Task: estimate the DFT-r2SCAN result for Pd2V2O7 (space group C2/c).
Answer: distance to the next valence band 0.01 eV